DFT results

With r²SCAN, we obtain for V4GeC2Sb (P-6m2) a mean Bader basin volume (V) of 9.2 Å³, a mean Bader basin volume (Ge) of 19.0 Å³, a mean Bader basin volume (C) of 11.4 Å³ and a mean Bader basin volume (Sb) of 22.8 Å³. Calculations on Y3Pd2Al4 (C2/m) with r²SCAN yield an interband ε2 (0.5 eV) of 54, an interband ε2 (0.75 eV) of 47, an interband ε2 (1 eV) of 58, an interband ε2 (1.25 eV) of 40, an interband ε2 (1.5 eV) of 28 and an interband ε2 (2 eV) of 14.